| compound | case | method | remark | oxygen 1s core-electron binding energy shift (ΔCEBE) from O bonded to 2 H in gaseous H2O [eV] |
|---|---|---|---|---|
| H-terminated Si(100)-(2×1) (one H per dimer atom) | O atom (bonded to H, and to Si of the surface) of intact adsorbed OH, at a coverage of 0.85/nm² | HSE06 ΔSCF on r²SCAN+rVV10 geometries | not checked against measurements; a bond of the surface opens | -3.13 |